First-principles data

formula  symmetry  case  method  remark  principal ¹⁷O hyperfine value (smallest in size) [MHz]  principal ¹⁷O hyperfine value (middle in size) [MHz]  principal ¹⁷O hyperfine value (largest in size) [MHz]  core-polarization part of the isotropic ¹⁷O hyperfine coupling [MHz]
polar orthorhombic HfO₂  Pca2₁  Y_{Hf}-V_{O}, charge 0, spin 1/2, on the O site with 3 Hf at a mean 2.10 Å, about C1 symmetry, nucleus: O with 3 Hf at 2.02 to 2.21 Å, 4.02 Å from the atom with the most spin  hybrid DFT (HSE06)  the electron may be partly the host's own  -6.43  -6.67  -13.0  1.40